{"compound": "orthorhombic Bi2MgO5", "space_group": "Pbca, no. 61", "system": "O vacancy defect, 8c site (0.03, 0.68, 0.69), in equilibrium with the host's decomposition products", "method": "r2SCAN with HSE06 band edges", "remark": "further charges may be stable", "E_f(q = +2, E_F = E_VBM) [eV]": -0.58, "E_f(q = +1, E_F = E_VBM) [eV]": 0.34, "E_f(q = 0, E_F = E_VBM) [eV]": 1.36}
{"compound": "orthorhombic barium hexafluorohafnate", "space_group": "Cmme, no. 67", "system": "interstitial F", "method": "r2SCAN with HSE06 band edges", "emission linewidth at room temperature for electron capture by the 0 charge state [eV]": 0.99}